Niobium-site germanium (Ge_Nb) in K1 La1 Na1 Nb1 O5 (space group #129) (substituted fraction x = 1/4) was studied in DFT (PBEsol), where its total spin moment per cell equals 1 Bohr magnetons and its maximum site-projected spin moment equals 0.202 Bohr magnetons. the S2 Te1 Zn3(10-10) surface (space group #186) (6.8 Å thick film) was studied in HSE06 hybrid DFT, where its calculated energy gap equals 1.52 eV. Within r2SCAN meta-GGA, the (110) surface of Ti2NbSn (space group Cmcm) (10.4 Å film) is found to have an E_vac − E_F of 4.17 eV. Li6Ce2BiAs3 (space group Cm) was studied in r2SCAN meta-GGA, where its magnetization M equals 0.16 μB/atom. Ca1 Mg1 O8 S2 (space group #164) was studied in r2SCAN meta-GGA, where its conduction-band effective mass equals 0.71 m_e. Copper-site palladium (Pd_Cu) (8-fold site) in Cu3 Sr5 (space group #69) (substituted fraction x = 1/12) was studied in r2SCAN meta-GGA, where its substitutional energy equals -1.38 eV. Within r2SCAN meta-GGA, a neutral Zr vacancy in ScZrPd4Ga2 (space group P-6m2) (32-atom cell) is found to have a density of states N(E) averaged over approximately E_F ± 0.4 eV of 0.539 states/eV per atom. C4 Hf1 Zr4 (space group #87) was studied in r2SCAN+SOC, where its density of states N(E) averaged over approximately E_F ± 0.2 eV equals 0.249 states/eV per atom.